Calculated properties

Within r²SCAN+rVV10, the reaction OH* + N2H4 → NHNH2* + H2O (surface group's replacement) on (1̄11) surface of monoclinic HfO₂, hydroxylated with 2.3 terminal and 2.3 bridging OH per nm² (1.31 nm² cell) is found to have a highest occupied level of the slab (before the step, relative to vacuum) of -7.02 eV, a lowest unoccupied level of the slab (before the step, relative to vacuum) of -2.18 eV, a highest occupied level of the slab (after the step, with any gaseous product gone, relative to vacuum) of -5.27 eV and a lowest unoccupied level of the slab (after the step, with any gaseous product gone, relative to vacuum) of -1.57 eV.

Within r²SCAN+rVV10, the etch step (*Ge)2(*GeH)Ge(OH) + HF(g) + H2O(g) → (*Ge)2GeF(OH) + *GeH2 + H2O(g) (HF breaking the Ge-Ge dimer bond, with H2O as the proton's relay) on Ge(100)-(2×1), with one OH and one H on each dimer, and every OH on the same side of the row (at the Ge that starts bonded to O at 1.80, Ge at 2.44, Ge at 2.45 and Ge at 2.51 Å, whose 2.51 Å bond breaks, 1.28 nm² cell) is found to have a change in the cell's outward dipole (at the transition state, from the surface before the step) of 0.38 e Å, a Hirshfeld charge of the reacting F atom (at the transition state) of -0.15 e, a Hirshfeld charge of the reacting O atom (at the transition state) of -0.17 e and a change in the cell's outward dipole (after the step, with any gaseous product gone, from the surface before the step) of -0.05 e Å.

Within PBEsol, the Si interstitial in corundum-type Ga₂O₃ (charge +4) is found to have an on-site force constant of Si (softest direction) of 26.1 eV/Å², an on-site force constant of Si (intermediate direction) of 26.1 eV/Å² and an on-site force constant of Si (stiffest direction) of 37.5 eV/Å².

Within r2SCAN, a Zn atom (bonded to 4 O; 3.25 Å from the defect) at an O vacancy holding one H (charge -1; as H on metal; the missing O was bonded to 4 Zn; nearest metals Zn at 1.9 Å, Zn at 2.0 Å, Zn at 2.1 Å, Zn at 2.2 Å and Zn at 3.4 Å) in gallium zinc oxide (amorphous, 1 Ga per 5 Zn) (remark: such values missed their lab check; a learned potential made the glass; it may ionize in a larger cell; metals trap two of the electrons, and in HSE06 such forms are almost never as stable as charge +1) is found to have a quadrupole coupling C_Q of ⁶⁷Zn of 16.3 MHz and a field-gradient asymmetry η of 0.23.

W on Ga's site in zinc-blende GaAs (F-43m) (in its lowest form at each charge) was studied in DD-r²SCAN, where its isotropic principal value of the elastic dipole (positive if it expands the crystal) (charge +1, Fermi level at the valence band top) equals 2.6 eV.

Within HSE06-D3(BJ)//r²SCAN+rVV10, the ligand transfer O* + SiF4 → O-SiF3* + F*, which hands F to a top Zr atom (originally bonded to 6 O) on bare m-ZrO₂(1̄11) surface (1.33 nm² cell) (remark: not checked against measurements; a higher saddle may lie on the way; the saddle covers only a later part of the step) is found to have an activation barrier (from the adsorbed state) of 0.11 eV and a transition-state energy (relative to the separated reactants) of -1.86 eV.

an Ga atom dissolved interstitially in amorphous Zn₂SiO₄ (mean over cells' lowest sites) was studied in r2SCAN (remark: not checked against measurements; a learned potential made the glass; a charge between them is left out, as it didn't stay on the guest), where its transition level above valence band (+3/+1) equals 1.75 eV.

An O atom (bonded to 3 In and 2 Zn; 3.73 Å from the defect) at interstitial H (charge +1; as a hydroxyl; nearest metals Zn at 2.3 Å, In at 2.7 Å, Zn at 2.8 Å, In at 2.9 Å and Zn at 3.0 Å) in indium zinc oxide (amorphous, 1 In per 2 Zn) was studied in r2SCAN (remark: such values missed their lab check; a learned potential made the glass; includes a lasting rearrangement of the glass), where its quadrupole coupling C_Q of ¹⁷O equals 2.32 MHz and its field-gradient asymmetry η equals 0.45.

The band of the Mo-Cl stretch of Cl bonded to Mo (mixed with the Mo-S stretch of SH bonded to Mo; one mode per cell) at the reacting site after the step O-MoOCl3* + H2S → O-MoOCl2(SH)* + HCl (earlier: MoOCl4 binds at O-H and loses Cl as HCl) on α-cristobalite SiO₂(101) surface with 4.9 single silanol groups per nm² (1.6 nm² cell) was studied in PBEsol (remark: such values missed their lab check in r2SCAN+rVV10; the product may have lower forms; less sure, as it couples to atoms that were held), where its harmonic wavenumber equals 375 cm-1.

Vacancy-assisted Ag migration in niobium nitride NbN (P6̄m2) (on N's site, paired with a vacancy of N) was studied in r2SCAN, where its Bader charge of Ag (in the lowest state) equals -0.67 e, its magnetic moment of Ag (in the lowest state) equals 0 μB, its relaxation volume (in the lowest state) equals 15.1 Å³, its shortest Ag-Nb distance (in the lowest state) equals 2.41 Å and its shortest Ag-N distance (in the lowest state) equals 2.69 Å.

Within r²SCAN+rVV10//rev-vdW-DF2, the sublimation 1/2 Fe2(C4H14NSi2)4(s) → FeC8H28N2Si4(g) (C4H14NSi2 has SMILES C[SiH](C)[N-][SiH](C)C) (molecular crystal, space group P-1, 1 formula unit per primitive cell) (remark: the same calculation in rev-vdW-DF2 missed its lab check on differences between like compounds; the crystal's bond lengths may be wrong, to judge by measurements) is found to have a sublimation enthalpy at 298 K of 179.9 kJ/mol.

A Ga atom (bonded to 4 O; to 5 O without the defect; 2.01 Å from the defect) at an O vacancy (charge +2; the missing O was bonded to 1 In and 2 Ga; nearest metals In at 1.9 Å, Ga at 2.0 Å, Ga at 2.6 Å, Ga at 2.7 Å and In at 3.3 Å) in indium gallium oxide (amorphous, 1 In per 5 Ga) was studied in r2SCAN (remark: such values missed their lab check; a learned potential made the glass; includes a lasting rearrangement of the glass), where its quadrupole coupling C_Q of ⁷¹Ga equals -9.1 MHz and its field-gradient asymmetry η equals 0.68.

the reaction Al(C2H5)3* → Al(C2H5)2* + C2H5* on Al-terminated Al3Ti(110) precovered with 10.0 Cl per nm² (1.4 nm² cell) was studied in rev-vdW-DF2 (remark: this method missed its lab check on clean surfaces' barriers; the layer has a lower arrangement that the search missed; the surface itself rearranges; may include a further rebuilding of the surface; no saddle was found on the path), where its energy of the proposed path's top relative to the gas-phase reactant equals -0.11 eV.

Within ωB97M-V//ωB97X-D3(BJ), the gas-phase protonolysis ZnCl₂ + CH₃CH(CH₃)OH → Zn(CH₃CH(CH₃)O)Cl + HCl is found to have a reaction enthalpy at 298 K of 85.6 kJ/mol, a Gibbs energy of reaction at 100 °C and 1 bar of 89.9 kJ/mol, a Gibbs energy of reaction at 200 °C and 1 bar of 91.6 kJ/mol, a Gibbs energy of reaction at 300 °C and 1 bar of 93.2 kJ/mol and a Gibbs energy of reaction at 400 °C and 1 bar of 94.9 kJ/mol.

Within HSE06-D3(BJ)//r²SCAN+rVV10, the etch step (*N)3Si(NH2) + HF(g) → (*N)2SiF(NH2) + *NH (HF breaking the Si-N back bond, with a neighbouring group of the surface as the proton's relay) on a-Si₃N₄ with 4.3 NH₂/nm² and 4.3 NH/nm² (at the Si that starts bonded to N at 1.72, N at 1.75, N at 1.77 and N at 1.77 Å, whose 1.77 Å bond breaks, 1.16 nm² cell) (remark: not checked against measurements; its edge-sharing tetrahedra may be unusually reactive; one patch of a glass that a learned potential made; one site of one small amorphous model; the surface is metastable, as it has a lower form) is found to have a reaction energy (from the separated reactants to the product) of -1.05 eV.

Within r2SCAN, a Li–B defect pair (Li_Ga–B_Ga) in hexagonal GaN (charge -1, C1 symmetry, atom: the defect's Li, with 3 N as neighbours) is found to have an on-site force constant (stiffest axis, with all other atoms held) of 7.01 eV/Å², an on-site force constant (middle axis, with all other atoms held) of 6.72 eV/Å² and an on-site force constant (softest axis, with all other atoms held) of 2.77 eV/Å².

Al-site As in 2H-AlN (net spin 0 μB at charge +2 and 1 μB at charge +1) was studied in HISS (remark: one charge is never the lowest (negative U); this method missed its lab check), where its transition level above valence band (+2/+1) equals 4.27 eV and its transition level below conduction band (+2/+1) equals 2.35 eV.

Within PBEsol on rescaled r²SCAN geometries, Br trapped at a vacancy of W in tungsten carbide WC (P6̄m2) (Br next to 6 C and 2 W, including the vacancy's formation, Br taken from Br2 gas, removed W referred to the pure element) (remark: not checked against measurements) is found to have a solution energy (without zero-point energy) of 8.83 eV and a solution energy (with zero-point energy from r2SCAN) of 8.85 eV.

An ordered monolayer of the alcohol C8H18O (R-OH → RO* + ½ H2, R = octyl) on unfunctionalized RuAl(110) was studied in BEEF-vdW on rev-vdW-DF2 geometries (remark: this kind of calculation missed its lab check; r2SCAN+rVV10's magnetism here may be an artefact), where its packing density with the lowest energy per molecule (out of 3.19, 3.99 and 5.32) equals 3.99 molecules/nm².

Within r2SCAN, a H–vacancy defect pair (Hᵢ–V_Ge) in zinc-blende SiGe (F4̄3m) (an ordered alloy, net spin 0 μB at charge -1 and 1 μB at charge -2) (remark: the same atoms are lower as another defect; the spin is unsure; this method missed its lab check) is found to have a transition level above valence band (-1/-2) of 0.76 eV and a transition level below conduction band (-1/-2) of 0.01 eV.

Mg migration by the interstitial mechanism in Ni3Si (Pm-3m) was studied in r2SCAN, where its Bader charge of Mg (in the lowest state) equals 1.61 e, its magnetic moment of Mg (in the lowest state) equals 0.01 μB, its relaxation volume (in the lowest state) equals 24.4 Å³, its shortest Mg-Ni distance (in the lowest state) equals 2.51 Å and its shortest Mg-Si distance (in the lowest state) equals 2.65 Å.

Within binary-encounter-Bethe (BEB) theory on G0W0 levels//ωB97X-D3(BJ), gaseous BCl(OiPr) (name: chloro(isopropoxo)boron) (remark: not checked against measurements) is found to have an electron energy at the peak of the ionization cross section of 76 eV.

Within PBEsol, the step along [010] on the (100) surface of W (Im-3m) (unreconstructed, one layer high, from the vicinal (901) surface with terraces 14.2 Å wide) is found to have a lowering of the step energy by relaxation (per period) of 94 meV, a number of missing neighbours per period (within 3.28 Å, beyond the terraces') of 1, a step period of 3.16 Å and a step height of 1.58 Å.

Al on C's site next to Mg on C's site in C (Fd-3m) (in its lowest form at each charge) was studied in r2SCAN, where its transition level above valence band (0/-1) equals 1.15 eV, its pressure coefficient of the transition level's height above the valence band (0/-1) equals 1 meV/GPa and its pressure coefficient of the transition level's depth below the conduction band (0/-1) equals 4 meV/GPa.